crystal; case; theory; remark; quadrupole coupling C_Q of ¹⁷O [MHz]; field-gradient asymmetry η
amorphous phase of InGaZnO4 (270 K/ps quench); "O atom (bonded to 2 In and 2 Zn; 2.67 Å from the defect) at an O vacancy holding one H (charge +1; as H on metal; the missing O was bonded to 2 In and 1 Zn; nearest metals Zn at 1.9 Å, In at 2.1 Å, In at 2.3 Å, Ga at 3.2 Å and Ga at 3.3 Å)"; r2SCAN; "such values missed their lab check; a learned potential made the glass"; 3.12; 0.60